First-principles data

Within r2SCAN, the (11-20) surface of LiNbO3-type ZnTiO3 (R3c) (ending in 2 O over O) is found to have an outward displacement of the outermost O atoms relative to the slab centre of -0.08 Å.

The (010) surface plane of C54 RuAl2 (Al termination above Ru) was studied in r2SCAN, where its outward displacement of the outermost Al atoms relative to the slab centre equals -0.08 Å.

The (01-12) surface plane of Hf-Ti-Sn compound HfTi6Sn4 (R-3m, no. 166) (Sn termination above 2 Ti) was studied in r2SCAN, where its outward displacement of the outermost Sn atoms relative to the slab centre equals -0.01 Å.

The (100) surface plane of TmFeO3 (thulium iron oxide) (Pnma, no. 62) (2 O termination above Tm) was studied in r²SCAN+U, where its outward displacement of the outermost O atoms relative to the slab centre equals -0.24 Å.

The (101) surface of BaNi2P2 (I4/mmm) (ending in P over Ni) was studied in r2SCAN, where its outward displacement of the outermost P atoms relative to the slab centre equals 0.00 Å.

The (101) surface plane of Al2WO6 (aluminum tungsten oxide) (P42/mnm, no. 136) (O termination above Al, O, O and W) was studied in r2SCAN, where its outward displacement of the outermost O atoms relative to the slab centre equals 0.03 Å.

The (100) surface of A15 Mo3Si (Pm-3n) (ending in half a plane of Mo over Mo2Si) was studied in r2SCAN, where its outward displacement of the outermost Mo atoms relative to the slab centre equals -0.21 Å.

Within r2SCAN, the (001) surface of Au3In (Pmmn) (ending in 2 Au over AuIn) is found to have an outward displacement of the outermost Au atoms relative to the slab centre of -0.16 Å.

Within r2SCAN, the (001) surface plane of Y-Mg-Zn compound Y2MgZn4 (C2/m, no. 12) (a half layer of Mg termination above Y) is found to have an outward displacement of the outermost Mg atoms relative to the slab centre of 0.01 Å.

The (001) surface plane of Cu2FeSnSe4 (copper iron tin selenide) (I-42m, no. 121) (a half layer of Cu termination above 2 Se) was studied in r2SCAN, where its outward displacement of the outermost Cu atoms relative to the slab centre equals -1.27 Å.

Within r2SCAN, the (10-10) surface plane of Sc2Ni3Si (scandium nickel silicide) (P63/mmc, no. 194) (Sc2Ni termination above 2 Ni) is found to have an outward displacement of the outermost Sc atoms relative to the slab centre of 0.06 Å and an outward displacement of the outermost Ni atoms relative to the slab centre of -0.05 Å.

The (130) surface of Sc3AlO (Cmcm) (ending in Al over 3 Sc) was studied in r2SCAN, where its outward displacement of the outermost Al atoms relative to the slab centre equals -0.10 Å.

The (110) surface plane of TbIr4B4 (terbium iridium boride) (P42/n, no. 86) (a half layer of Tb termination above B) was studied in r2SCAN, where its outward displacement of the outermost Tb atoms relative to the slab centre equals -0.36 Å.

The (100) surface of CuCdF4 (I4/mcm) (ending in 2 F over CuCd) was studied in r2SCAN, where its outward displacement of the outermost F atoms relative to the slab centre equals -0.05 Å.

Within r2SCAN, the (100) surface plane of YB6 (yttrium boride) (Pm-3m, no. 221) (a half layer of Y termination above B) is found to have an outward displacement of the outermost Y atoms relative to the slab centre of -0.39 Å.

The (001) surface of NpPt (Cmcm) (ending in NpPt over NpPt) was studied in r2SCAN, where its outward displacement of the outermost Np atoms relative to the slab centre equals -0.04 Å and its outward displacement of the outermost Pt atoms relative to the slab centre equals -0.20 Å.

Within r2SCAN, the (001) surface plane of ScRhGe (scandium rhodium germanide) (Pnma, no. 62) (Sc termination above Ge) is found to have an outward displacement of the outermost Sc atoms relative to the slab centre of -0.29 Å.

The (010) surface plane of MgHg2Te3 (magnesium mercury telluride) (Cc, no. 9) (MgHgTe2 termination above Hg2Te2) was studied in r²SCAN+rVV10, where its outward displacement of the outermost Te atoms relative to the slab centre equals 0.25 Å, its outward displacement of the outermost Mg atoms relative to the slab centre equals -0.59 Å and its outward displacement of the outermost Hg atoms relative to the slab centre equals -0.60 Å.

The (101) surface of Ba2TeF2 (I4/mmm) (ending in Ba over F) was studied in r²SCAN+rVV10, where its outward displacement of the outermost Ba atoms relative to the slab centre equals -0.25 Å.

Within r2SCAN, the (100) surface plane of Ho-Pd-Ga compound HoPdGa (Pnma, no. 62) (Ho termination above Ga) is found to have an outward displacement of the outermost Ho atoms relative to the slab centre of -0.30 Å.

Within r2SCAN, the (101) surface plane of Ho-Pt-Al compound HoPtAl (Pnma, no. 62) (HoPt termination above Ho) is found to have an outward displacement of the outermost Pt atoms relative to the slab centre of -0.27 Å and an outward displacement of the outermost Ho atoms relative to the slab centre of -0.08 Å.

Within r2SCAN, the (110) surface plane of L21 Ru2CrGe (Ru2CrGe termination above Ru2CrGe) is found to have an outward displacement of the outermost Ru atoms relative to the slab centre of -0.11 Å, an outward displacement of the outermost Ge atoms relative to the slab centre of 0.09 Å and an outward displacement of the outermost Cr atoms relative to the slab centre of 0.00 Å.

The (100) surface plane of Ta4CoP (tantalum cobalt phosphide) (P4/mcc, no. 124) (a half layer of P termination above Ta) was studied in r2SCAN, where its outward displacement of the outermost P atoms relative to the slab centre equals -0.16 Å.

The (001) surface of Ca2SbF (Cmce) (ending in half a plane of Ca over F) was studied in r²SCAN+rVV10, where its outward displacement of the outermost Ca atoms relative to the slab centre equals -0.42 Å.

The (100) surface plane of Sc3RuC4 (scandium ruthenium carbide) (C2/m, no. 12) (Sc termination above 2 C) was studied in r2SCAN, where its outward displacement of the outermost Sc atoms relative to the slab centre equals -0.14 Å.

The (0001) surface of BaZn3(BO3)2F2 (P-3) (ending in half a plane of Ba over F) was studied in r2SCAN, where its outward displacement of the outermost Ba atoms relative to the slab centre equals -0.30 Å.

Within r2SCAN, the (010) surface plane of K2U3O8(IO3)4 (P-1, no. 2) (O termination above O and K) is found to have an outward displacement of the outermost O atoms relative to the slab centre of 0.02 Å.

The (001) surface plane of stannite Ag2CdSnSe4 (a half layer of Ag termination above 2 Se) was studied in r²SCAN+rVV10, where its outward displacement of the outermost Ag atoms relative to the slab centre equals -1.36 Å.

The (101) surface plane of MnP-type MoAs (Pnma, no. 62) (As termination above As and Mo) was studied in r2SCAN, where its outward displacement of the outermost As atoms relative to the slab centre equals -0.01 Å.

The (100) surface plane of LaZnSbO (P4/nmm, no. 129) (LaZnSbO termination above LaZnSbO) was studied in r2SCAN, where its outward displacement of the outermost La atoms relative to the slab centre equals -0.24 Å, its outward displacement of the outermost Zn atoms relative to the slab centre equals -0.27 Å, its outward displacement of the outermost Sb atoms relative to the slab centre equals 0.24 Å and its outward displacement of the outermost O atoms relative to the slab centre equals -0.24 Å.

The (001) surface plane of Sr3In2Ge (strontium indium germanide) (Cmcm, no. 63) (In termination above Sr) was studied in r2SCAN, where its outward displacement of the outermost In atoms relative to the slab centre equals -0.14 Å.

The (111) surface plane of Mg-Rh-Cu-Au compound MgRhCuAu (Pmmm, no. 47) (MgRhCuAu termination above MgRhCuAu) was studied in r2SCAN, where its outward displacement of the outermost Rh atoms relative to the slab centre equals -0.14 Å, its outward displacement of the outermost Au atoms relative to the slab centre equals 0.01 Å, its outward displacement of the outermost Mg atoms relative to the slab centre equals 0.14 Å and its outward displacement of the outermost Cu atoms relative to the slab centre equals -0.07 Å.